First-principles data

| crystal | case | method | remark | mixing energy relative to isostructural PbBr2 and PbCl2 sheets [meV/atom] |
|---|---|---|---|---|
| Pb3Br4Cl2 | 2D slab | DFT-HSE06 | doubtful: it includes the strain energy of another functional's geometry | 0.589 |